DFT results

GaSb; r2SCAN+rVV10 and r2SCAN; frequency of the strongest IR mode: 227 cm^-1; integrated molar absorption coefficient of the strongest IR band: 190 km/mol; infrared intensity sum: 190 km/mol; maximum polar LO phonon wavenumber: 235 cm^-1 [lab value: zone-centre LO phonon = 241 cm⁻¹ (zincblende, single crystal, 300 K, Raman scattering)]
ZnAs2 (#14), at T = 600 K; r2SCAN; frequency at 50% cumulative lattice thermal conductivity for 100 nm grains: 48 cm^-1; frequency at 90% cumulative lattice thermal conductivity for 100 nm grains: 109 cm^-1